Calculated properties

monoclinic Cu$_{2}$Ga$_{3}$Y$_{2}$ (C2/m) by DFT (r2SCAN) => ω$_{p}$ 3.69 eV, rms electron group velocity at E$_{F}$ 4.93 ×10⁵ m/s, product of resistivity and mean free path 19.4 ×10⁻¹⁶ Ω m², minimum plasma frequency 3.16 eV, highest plasma frequency ω$_{p}$ in any direction 4.18 eV, ρλ along the most favorable axis 15.6 ×10⁻¹⁶ Ω m²
orthorhombic Ag$_{3}$CrS$_{4}$ (Pmn2$_{1}$) by DFT (r2SCAN) => ω$_{p}$ 1.06 eV, rms electron group velocity at E$_{F}$ 1.40 ×10⁵ m/s, product of resistivity and mean free path 66.6 ×10⁻¹⁶ Ω m², minimum plasma frequency 0.90 eV, highest plasma frequency ω$_{p}$ in any direction 1.26 eV, ρλ along the most favorable axis 48.7 ×10⁻¹⁶ Ω m²
tetragonal CoPTa$_{4}$ (I422) by DFT (r2SCAN) => ω$_{p}$ 1.69 eV, rms electron group velocity at E$_{F}$ 2.44 ×10⁵ m/s, product of resistivity and mean free path 47.7 ×10⁻¹⁶ Ω m², minimum plasma frequency 1.55 eV, highest plasma frequency ω$_{p}$ in any direction 1.93 eV, ρλ along the most favorable axis 40.8 ×10⁻¹⁶ Ω m²
monoclinic BaGe$_{2}$Zn$_{3}$ (C2/m) by DFT (r2SCAN) => ω$_{p}$ 2.99 eV, rms electron group velocity at E$_{F}$ 6.18 ×10⁵ m/s, product of resistivity and mean free path 36.2 ×10⁻¹⁶ Ω m², minimum plasma frequency 2.19 eV, highest plasma frequency ω$_{p}$ in any direction 3.33 eV, ρλ along the most favorable axis 28.9 ×10⁻¹⁶ Ω m²
tetragonal Ge$_{4}$Pt$_{3}$RhSr$_{2}$ (P$\bar{4}$m2) by DFT (r2SCAN) => ω$_{p}$ 4.19 eV, rms electron group velocity at E$_{F}$ 5.44 ×10⁵ m/s, product of resistivity and mean free path 15.9 ×10⁻¹⁶ Ω m², minimum plasma frequency 1.76 eV, highest plasma frequency ω$_{p}$ in any direction 4.98 eV, ρλ along the most favorable axis 11.3 ×10⁻¹⁶ Ω m²
rhombohedral AuPt$_{3}$ (R$\bar{3}$m) by DFT (r2SCAN) => ω$_{p}$ 6.81 eV, rms electron group velocity at E$_{F}$ 4.75 ×10⁵ m/s, product of resistivity and mean free path 5.91 ×10⁻¹⁶ Ω m², minimum plasma frequency 5.49 eV, highest plasma frequency ω$_{p}$ in any direction 7.38 eV, ρλ along the most favorable axis 4.91 ×10⁻¹⁶ Ω m²
tetragonal BiTi$_{8}$ (I4/mmm) by DFT (r2SCAN) => ω$_{p}$ 2.53 eV, rms electron group velocity at E$_{F}$ 2.11 ×10⁵ m/s, product of resistivity and mean free path 17.6 ×10⁻¹⁶ Ω m², minimum plasma frequency 2.40 eV, highest plasma frequency ω$_{p}$ in any direction 2.60 eV, ρλ along the most favorable axis 17.4 ×10⁻¹⁶ Ω m²
monoclinic AsFeU (C2/m) by DFT (r2SCAN) => ω$_{p}$ 0.45 eV, rms electron group velocity at E$_{F}$ 1.60 ×10⁵ m/s, product of resistivity and mean free path 431 ×10⁻¹⁶ Ω m², minimum plasma frequency 0.35 eV, highest plasma frequency ω$_{p}$ in any direction 0.56 eV, ρλ along the most favorable axis 313 ×10⁻¹⁶ Ω m²